Relaxed structures from a DFT study of a Ga vacancy near the interface of pseudomorphic Al0.5Ga0.5N on GaN(0001)

They can include metastable forms and reference structures, such as a clean host or a free molecule. Learned potentials proposed many of the starting structures, and made any amorphous part.

A periodic cell (Al40Ga119N160, charge -3), relaxed in HSE06:
319
Lattice="12.7344 0 0 0 11.0283 0 0 0 25.6158" pbc="T T T"
N 0.001 1.838 0.723
N 3.181 1.836 0.678
N 6.369 1.84 0.724
N 9.547 1.838 0.68
N 1.588 4.596 0.66
N 4.778 4.597 0.722
N 7.955 4.595 0.68
N 11.142 4.596 0.724
N 3.184 7.354 0.703
N 6.365 7.353 0.679
N 9.55 7.355 0.725
N 12.732 7.351 0.66
N 1.593 10.112 0.72
N 4.774 10.11 0.678
N 7.96 10.112 0.724
N 11.137 10.11 0.679
Ga 1.596 0.921 1.334
Ga 4.769 0.917 1.322
Ga 7.962 0.923 1.338
Ga 11.137 0.917 1.322
Ga 0.007 3.682 1.326
Ga 3.174 3.677 1.311
Ga 6.369 3.68 1.337
Ga 9.545 3.675 1.323
Ga 1.587 6.432 1.304
Ga 4.774 6.439 1.326
Ga 7.953 6.432 1.323
Ga 11.15 6.439 1.327
Ga 3.187 9.189 1.325
Ga 6.361 9.188 1.322
Ga 9.554 9.194 1.337
Ga 12.729 9.184 1.311
N 1.593 0.921 3.295
N 4.773 0.919 3.288
N 7.96 0.921 3.297
N 11.139 0.919 3.288
N 0.002 3.679 3.29
N 3.18 3.676 3.281
N 6.368 3.678 3.297
N 9.547 3.676 3.289
N 1.589 6.433 3.276
N 4.776 6.436 3.29
N 7.956 6.433 3.288
N 11.144 6.436 3.291
N 3.185 9.192 3.289
N 6.365 9.191 3.288
N 9.551 9.193 3.297
N 12.731 9.19 3.281
Ga 3.183 1.841 3.923
Ga 6.365 1.838 3.925
Ga 9.551 1.839 3.928
Ga 12.733 1.84 3.92
Ga 1.592 4.598 3.92
Ga 4.772 4.597 3.919
Ga 7.959 4.597 3.927
Ga 11.142 4.596 3.919
Ga 0.002 7.353 3.92
Ga 3.18 7.352 3.916
Ga 6.366 7.353 3.925
Ga 9.55 7.352 3.922
Ga 1.59 10.108 3.918
Ga 4.774 10.11 3.925
Ga 7.957 10.11 3.925
Ga 11.144 10.11 3.925
N 3.184 1.84 5.879
N 6.367 1.839 5.882
N 9.55 1.839 5.883
N 12.733 1.839 5.877
N 1.592 4.597 5.876
N 4.774 4.596 5.877
N 7.958 4.597 5.883
N 11.141 4.596 5.878
N 0 7.354 5.877
N 3.183 7.353 5.875
N 6.367 7.354 5.881
N 9.55 7.353 5.88
N 1.591 10.11 5.876
N 4.775 10.111 5.881
N 7.958 10.111 5.882
N 11.142 10.111 5.881
Ga 1.591 0.92 6.52
Ga 4.774 0.92 6.524
Ga 7.958 0.92 6.527
Ga 11.143 0.92 6.523
Ga 0 3.677 6.52
Ga 3.183 3.678 6.521
Ga 6.365 3.677 6.523
Ga 9.55 3.677 6.523
Ga 1.592 6.435 6.519
Ga 4.773 6.435 6.521
Ga 7.958 6.435 6.523
Ga 11.143 6.435 6.521
Ga 0 9.191 6.521
Ga 3.182 9.191 6.521
Ga 6.366 9.191 6.525
Ga 9.55 9.191 6.524
N 1.591 0.921 8.469
N 4.775 0.92 8.473
N 7.958 0.919 8.479
N 11.142 0.92 8.472
N 0 3.677 8.47
N 3.183 3.678 8.468
N 6.367 3.676 8.474
N 9.549 3.676 8.471
N 1.592 6.435 8.465
N 4.774 6.435 8.471
N 7.958 6.434 8.472
N 11.142 6.435 8.471
N 0 9.193 8.469
N 3.183 9.192 8.471
N 6.367 9.192 8.474
N 9.549 9.192 8.475
Ga 0 1.839 9.124
Ga 3.183 1.841 9.121
Ga 6.364 1.839 9.127
Ga 9.553 1.84 9.125
Ga 1.593 4.6 9.122
Ga 4.773 4.597 9.122
Ga 7.959 4.597 9.123
Ga 11.141 4.596 9.119
Ga 0.003 7.354 9.122
Ga 3.18 7.353 9.126
Ga 6.366 7.353 9.124
Ga 9.55 7.353 9.125
Ga 1.591 10.112 9.124
Ga 4.775 10.111 9.124
Ga 7.957 10.108 9.13
Ga 11.144 10.111 9.123
N 3.185 1.84 11.062
N 6.365 1.838 11.075
N 9.553 1.84 11.069
N 12.732 1.836 11.067
N 1.594 4.6 11.058
N 4.775 4.595 11.062
N 7.961 4.598 11.067
N 11.137 4.593 11.059
N 0.004 7.355 11.059
N 3.18 7.353 11.065
N 6.37 7.355 11.066
N 9.547 7.353 11.069
N 1.591 10.114 11.064
N 4.779 10.112 11.066
N 7.957 10.107 11.078
N 11.143 10.112 11.064
Ga 1.593 0.924 11.726
Ga 4.768 0.919 11.734
Ga 7.961 0.92 11.721
Ga 11.145 0.918 11.737
Ga 0.002 3.682 11.715
Ga 3.18 3.68 11.73
Ga 6.365 3.682 11.72
Ga 9.551 3.678 11.731
Ga 4.771 6.436 11.726
Ga 7.957 6.435 11.734
Ga 11.149 6.434 11.716
Ga 0.002 9.19 11.732
Ga 3.181 9.19 11.727
Ga 6.361 9.188 11.735
Ga 9.557 9.189 11.725
Ga 1.591 6.435 11.754
N 0.018 3.697 13.637
N 4.809 6.446 13.647
N 11.168 6.442 13.638
N 3.21 9.22 13.649
N 4.746 0.905 13.684
N 7.99 0.933 13.664
N 11.111 0.903 13.686
N 1.622 0.952 13.664
N 3.167 3.662 13.663
N 6.402 3.693 13.66
N 9.517 3.656 13.683
N 1.56 6.417 13.682
N 7.931 6.416 13.684
N 6.336 9.171 13.689
N 9.585 9.204 13.666
N 12.711 9.189 13.665
Ga 6.367 1.841 14.295
Al 9.553 1.837 14.281
Ga 0.007 1.861 14.313
Al 3.179 1.856 14.296
Al 1.587 4.602 14.333
Ga 4.769 4.606 14.297
Al 7.958 4.596 14.28
Ga 11.156 4.604 14.297
Al 6.354 7.343 14.29
Ga 9.573 7.344 14.312
Al 0.004 7.351 14.334
Ga 1.596 10.113 14.301
Al 4.761 10.104 14.291
Ga 7.964 10.103 14.3
Al 11.155 10.102 14.297
Ga 3.165 7.347 14.381
N 1.552 4.365 16.11
N 12.518 7.438 16.11
N 3.178 1.8 16.18
N 9.508 1.827 16.171
N 6.41 1.866 16.247
N 4.817 4.612 16.244
N 7.928 4.572 16.171
N 11.162 4.608 16.245
N 6.376 7.323 16.174
N 3.403 7.485 16.211
N 1.625 10.142 16.246
N 4.773 10.133 16.176
N 11.088 10.118 16.178
N 12.732 1.828 16.258
N 9.549 7.358 16.258
N 7.989 10.126 16.25
Al 1.599 0.932 16.802
Ga 4.773 0.925 16.815
Al 7.965 0.923 16.807
Ga 11.125 0.908 16.815
Al 0.037 3.694 16.802
Ga 3.134 3.71 16.802
Al 6.368 3.689 16.808
Ga 9.55 3.679 16.811
Ga 7.953 6.425 16.818
Al 4.762 6.46 16.797
Al 11.184 6.457 16.802
Ga 0.006 9.137 16.8
Al 3.201 9.178 16.796
Ga 6.346 9.172 16.801
Al 9.568 9.183 16.803
N 1.626 0.946 18.71
N 7.993 0.939 18.709
N 0.024 3.689 18.715
N 6.405 3.697 18.71
N 4.827 6.45 18.708
N 11.166 6.451 18.716
N 3.225 9.233 18.708
N 9.583 9.208 18.709
N 4.754 0.906 18.786
N 11.101 0.903 18.786
N 3.162 3.654 18.783
N 9.516 3.658 18.78
N 7.928 6.411 18.788
N 6.338 9.171 18.776
N 12.7 9.187 18.782
N 1.561 6.417 19.101
Ga 0.007 1.849 19.326
Al 3.179 1.844 19.327
Ga 6.375 1.848 19.333
Al 9.546 1.838 19.334
Al 1.589 4.619 19.315
Ga 4.772 4.609 19.323
Al 7.954 4.593 19.335
Ga 11.162 4.607 19.327
Al 0.019 7.342 19.315
Ga 3.163 7.345 19.264
Al 6.357 7.345 19.331
Ga 9.566 7.35 19.331
Ga 1.6 10.109 19.32
Al 4.768 10.106 19.329
Ga 7.967 10.11 19.326
Al 11.143 10.105 19.328
N 3.154 1.808 21.235
N 9.51 1.822 21.238
N 7.923 4.575 21.239
N 6.34 7.334 21.237
N 4.75 10.097 21.236
N 11.096 10.097 21.235
N 0.022 1.844 21.308
N 6.401 1.859 21.308
N 1.555 4.516 21.259
N 4.809 4.613 21.308
N 11.169 4.612 21.311
N 3.254 7.395 21.316
N 9.568 7.372 21.31
N 12.646 7.363 21.259
N 1.622 10.129 21.306
N 7.988 10.13 21.304
Ga 1.583 6.43 21.682
Al 1.596 0.919 21.852
Ga 4.767 0.913 21.852
Al 7.962 0.923 21.859
Ga 11.129 0.912 21.852
Al 0.003 3.67 21.86
Ga 3.173 3.665 21.852
Al 6.368 3.683 21.858
Ga 9.542 3.674 21.855
Al 4.776 6.444 21.852
Ga 7.946 6.43 21.855
Al 11.139 6.441 21.862
Al 3.192 9.19 21.85
Ga 6.356 9.184 21.852
Al 9.554 9.193 21.856
Ga 12.719 9.189 21.851
N 1.626 0.944 23.762
N 4.743 0.9 23.827
N 7.993 0.939 23.765
N 11.104 0.9 23.828
N 0.024 3.691 23.769
N 3.156 3.653 23.83
N 6.404 3.696 23.765
N 9.512 3.655 23.829
N 1.555 6.414 23.775
N 7.923 6.413 23.829
N 11.166 6.45 23.77
N 4.817 6.451 23.765
N 3.219 9.22 23.764
N 6.333 9.171 23.827
N 9.583 9.211 23.764
N 12.698 9.181 23.83
Ga 3.171 7.347 24.335
Ga 0.003 1.841 24.375
Al 3.18 1.838 24.385
Ga 6.37 1.842 24.377
Al 9.546 1.837 24.388
Al 1.587 4.609 24.351
Ga 4.779 4.6 24.372
Al 7.954 4.594 24.388
Ga 11.145 4.598 24.376
Al 0.008 7.345 24.352
Al 6.361 7.35 24.387
Ga 9.554 7.355 24.378
Ga 1.596 10.114 24.37
Al 4.77 10.107 24.385
Ga 7.962 10.111 24.377
Al 11.139 10.108 24.387

A periodic cell (Al40Ga119N160, charge +4, net moment 1 μB), relaxed in HSE06:
319
Lattice="12.7344 0 0 0 11.0283 0 0 0 25.6158" pbc="T T T"
N 3.176 1.849 0.688
N 6.364 1.846 0.736
N 9.545 1.844 0.693
N -0.001 1.851 0.733
N 1.585 4.605 0.684
N 4.77 4.603 0.734
N 7.953 4.6 0.693
N 11.143 4.603 0.73
N 3.178 7.359 0.733
N 6.359 7.358 0.693
N 9.551 7.359 0.734
N 12.732 7.356 0.685
N 1.589 10.119 0.737
N 4.768 10.117 0.692
N 7.956 10.117 0.735
N 11.139 10.115 0.691
Ga 1.593 0.932 1.365
Ga 4.764 0.925 1.352
Ga 7.961 0.928 1.365
Ga 11.135 0.923 1.351
Ga 0.002 3.688 1.366
Ga 3.172 3.682 1.355
Ga 6.368 3.686 1.365
Ga 9.544 3.68 1.351
Ga 1.582 6.437 1.357
Ga 4.776 6.442 1.367
Ga 7.951 6.437 1.351
Ga 11.146 6.442 1.364
Ga 3.185 9.2 1.365
Ga 6.358 9.195 1.353
Ga 9.553 9.2 1.363
Ga 12.725 9.192 1.353
N 1.593 0.924 3.316
N 4.771 0.922 3.307
N 7.962 0.923 3.312
N 11.144 0.921 3.307
N 0.004 3.681 3.317
N 3.179 3.679 3.31
N 6.367 3.681 3.315
N 9.552 3.679 3.306
N 1.59 6.433 3.311
N 4.775 6.436 3.317
N 7.959 6.435 3.304
N 11.148 6.436 3.316
N -0.001 9.189 3.307
N 3.185 9.191 3.314
N 6.366 9.192 3.305
N 9.554 9.194 3.311
Ga -0.001 1.841 3.943
Ga 3.185 1.842 3.945
Ga 6.368 1.839 3.935
Ga 9.553 1.84 3.939
Ga 4.774 4.596 3.941
Ga 7.962 4.598 3.938
Ga 11.144 4.596 3.942
Ga 0.003 7.354 3.947
Ga 3.182 7.353 3.943
Ga 6.37 7.355 3.938
Ga 9.552 7.355 3.936
Ga 1.591 10.111 3.936
Ga 4.777 10.112 3.938
Ga 7.96 10.111 3.937
Ga 11.144 10.111 3.94
Ga 1.593 4.598 3.95
N 0.004 1.84 5.911
N 3.188 1.84 5.91
N 6.374 1.834 5.895
N 9.557 1.835 5.899
N 1.596 4.593 5.919
N 4.776 4.59 5.908
N 7.966 4.594 5.898
N 11.151 4.591 5.909
N 0.009 7.348 5.912
N 3.184 7.348 5.91
N 6.375 7.35 5.897
N 9.557 7.35 5.897
N 1.595 10.107 5.897
N 4.781 10.106 5.898
N 7.966 10.106 5.897
N 11.148 10.106 5.9
Ga 1.595 0.913 6.519
Ga 4.785 0.915 6.514
Ga 7.965 0.914 6.518
Ga 11.144 0.913 6.52
Ga 0.005 3.674 6.535
Ga 3.187 3.674 6.532
Ga 6.377 3.671 6.513
Ga 9.555 3.671 6.518
Ga 1.597 6.429 6.534
Ga 4.785 6.433 6.514
Ga 7.967 6.431 6.518
Ga 11.144 6.431 6.519
Ga 0.005 9.191 6.519
Ga 3.188 9.192 6.517
Ga 6.375 9.188 6.516
Ga 9.556 9.187 6.521
N 1.598 0.905 8.491
N 4.789 0.912 8.48
N 7.969 0.911 8.487
N 11.148 0.906 8.489
N 0.014 3.672 8.534
N 3.185 3.672 8.527
N 6.381 3.666 8.481
N 9.56 3.666 8.486
N 1.601 6.419 8.53
N 4.791 6.43 8.484
N 7.973 6.426 8.486
N 11.148 6.427 8.49
N 0.008 9.185 8.488
N 3.191 9.19 8.488
N 6.379 9.185 8.482
N 9.562 9.182 8.493
Ga 0.003 1.811 9.097
Ga 3.196 1.81 9.086
Ga 6.38 1.829 9.097
Ga 9.559 1.828 9.101
Ga 1.602 4.587 9.122
Ga 4.803 4.594 9.083
Ga 7.971 4.589 9.094
Ga 11.134 4.596 9.099
Ga 9.558 7.346 9.109
Ga 3.21 7.356 9.088
Ga 6.387 7.35 9.094
Ga 12.729 7.355 9.094
Ga 1.596 10.095 9.108
Ga 4.793 10.103 9.093
Ga 7.969 10.102 9.102
Ga 11.151 10.098 9.108
N 0.001 1.798 11.077
N 3.201 1.796 11.061
N 6.38 1.826 11.073
N 9.566 1.825 11.075
N 4.813 4.591 11.058
N 7.976 4.589 11.066
N 11.129 4.596 11.082
N 6.393 7.346 11.065
N 9.569 7.338 11.09
N 3.219 7.36 11.065
N 12.731 7.355 11.072
N 1.593 10.088 11.092
N 4.8 10.1 11.066
N 7.973 10.096 11.076
N 11.159 10.088 11.088
N 1.608 4.584 11.29
Ga 3.288 3.609 11.623
Ga 12.658 3.614 11.634
Ga 1.61 6.525 11.63
Ga 1.603 0.897 11.686
Ga 4.803 0.894 11.69
Ga 7.972 0.904 11.682
Ga 11.135 0.886 11.702
Ga 6.403 3.662 11.674
Ga 9.542 3.656 11.693
Ga 4.811 6.43 11.666
Ga 7.974 6.422 11.691
Ga 11.155 6.43 11.706
Ga 0.002 9.177 11.723
Ga 3.21 9.203 11.678
Ga 6.386 9.178 11.691
Ga 9.559 9.178 11.69
Al 1.619 4.578 13.508
N 6.415 3.682 13.645
N 4.833 6.437 13.636
N 3.229 9.205 13.648
N 1.629 0.92 13.663
N 4.757 0.893 13.675
N 7.999 0.921 13.651
N 11.126 0.869 13.69
N 3.197 3.632 13.655
N 9.531 3.639 13.678
N 0.021 3.667 13.658
N 1.603 6.42 13.665
N 7.952 6.404 13.674
N 11.214 6.436 13.703
N 12.729 9.11 13.744
N 6.351 9.162 13.675
N 9.595 9.192 13.66
Ga 0.007 1.81 14.238
Al 3.194 1.819 14.217
Ga 6.386 1.828 14.242
Al 9.556 1.813 14.238
Ga 4.806 4.592 14.213
Al 7.971 4.586 14.227
Ga 11.138 4.577 14.241
Ga 3.221 7.345 14.205
Al 6.394 7.347 14.23
Ga 9.565 7.346 14.25
Al 4.796 10.101 14.23
Al 0.06 7.282 14.282
Ga 1.61 10.09 14.259
Ga 7.974 10.098 14.255
Al 11.155 10.071 14.254
N 3.144 1.819 16.137
N 9.521 1.796 16.148
N 7.927 4.582 16.136
N 6.367 7.334 16.141
N 3.457 7.509 16.14
N 4.765 10.103 16.142
N 0.015 1.831 16.217
N 6.404 1.86 16.218
N 4.834 4.617 16.201
N 11.117 4.595 16.222
N 9.591 7.364 16.221
N 11.133 10.031 16.163
N 1.622 10.128 16.24
N 7.998 10.117 16.226
N 0.089 7.193 16.348
Ga 11.092 0.844 16.798
Al 1.587 0.924 16.803
Ga 4.816 0.89 16.788
Al 7.961 0.903 16.79
Ga 9.466 3.633 16.798
Al 6.423 3.67 16.782
Al 4.857 6.425 16.788
Ga 7.96 6.426 16.79
Al 11.041 6.379 16.84
Ga 6.378 9.183 16.79
Al 9.548 9.178 16.801
Al 3.207 9.269 16.793
Ga 3.499 3.5 16.876
Al 12.379 3.48 16.901
Ga 0.018 9.219 16.86
N 0.93 6.284 17.002
N 1.079 6.343 18.256
N 1.612 0.949 18.687
N 4.731 0.939 18.74
N 7.975 0.947 18.682
N 11.086 0.909 18.748
N 3.129 3.687 18.71
N 6.378 3.712 18.673
N 9.49 3.655 18.749
N 12.711 3.667 18.676
N 7.91 6.412 18.745
N 11.081 6.447 18.702
N 4.82 6.455 18.674
N 9.566 9.216 18.692
N 3.212 9.258 18.681
N 6.319 9.182 18.752
N 12.676 9.226 18.781
Al 9.518 1.837 19.346
Ga 6.377 1.861 19.346
Al 1.529 4.528 19.252
Al 7.933 4.598 19.346
Al 6.405 7.37 19.343
Al 12.542 7.445 19.326
Ga 7.955 10.132 19.347
Al 4.798 10.171 19.344
Al 3.157 1.821 19.354
Ga 12.716 1.798 19.373
Ga 4.8 4.619 19.373
Ga 11.077 4.609 19.382
Ga 9.493 7.38 19.366
Ga 3.505 7.564 19.433
Ga 1.582 10.139 19.376
Al 11.089 10.136 19.36
N 1.536 4.62 21.119
N 3.131 1.843 21.217
N 9.502 1.827 21.223
N 7.907 4.586 21.223
N 6.315 7.344 21.216
N 12.688 7.341 21.174
N 4.725 10.108 21.216
N 11.091 10.103 21.232
N 0.018 1.87 21.295
N 6.384 1.87 21.288
N 4.789 4.626 21.291
N 11.152 4.622 21.297
N 3.205 7.389 21.273
N 9.561 7.383 21.301
N 1.611 10.146 21.302
N 7.974 10.138 21.292
Al 1.584 0.944 21.896
Ga 4.757 0.937 21.89
Al 7.952 0.932 21.886
Ga 11.11 0.927 21.898
Ga 3.151 3.694 21.87
Al 6.367 3.685 21.891
Ga 9.516 3.672 21.895
Al 12.724 3.698 21.866
Ga 1.553 6.442 21.858
Al 4.791 6.437 21.905
Ga 7.935 6.433 21.897
Al 11.126 6.448 21.883
Al 3.177 9.24 21.906
Ga 6.348 9.201 21.889
Al 9.538 9.209 21.893
Ga 12.706 9.204 21.887
N 0.036 3.715 23.743
N 4.73 0.913 23.825
N 11.102 0.913 23.831
N 1.619 0.952 23.767
N 7.984 0.951 23.765
N 3.132 3.675 23.805
N 6.39 3.708 23.766
N 9.508 3.667 23.83
N 1.551 6.426 23.791
N 7.914 6.424 23.831
N 4.8 6.466 23.767
N 11.174 6.467 23.756
N 3.21 9.221 23.769
N 6.322 9.181 23.826
N 9.577 9.222 23.769
N 12.693 9.178 23.82
Al 9.537 1.845 24.424
Al 3.169 1.85 24.418
Ga 6.366 1.852 24.416
Ga 12.733 1.858 24.411
Al 1.578 4.607 24.415
Ga 4.771 4.606 24.414
Al 7.946 4.602 24.424
Ga 11.143 4.61 24.407
Ga 3.179 7.366 24.415
Al 6.356 7.363 24.425
Ga 9.55 7.367 24.413
Al 12.722 7.36 24.416
Ga 1.586 10.126 24.418
Al 4.766 10.12 24.424
Ga 7.957 10.125 24.415
Al 11.129 10.117 24.421
